Formula; Symmetry; Case; Method; Isotropic part of the nitrogen-14 hyperfine tensor [MHz]; Nitrogen-14 anisotropic hyperfine parameter (A∥ − a)/2 [MHz]; ¹⁴N nuclear quadrupole coupling constant [MHz]; Voronoi spin population of the atom [electrons]
Si2N2O; Cmc21; N on O's site next to O on N's site, charge +1, spin 1/2, about C1 symmetry, nucleus: N with 3 Si at 1.71 to 1.73 Å, 2.76 Å from the atom with the most spin; PBEsol on HSE06 geometries; 0.90; 3.22; -1.62; 0.060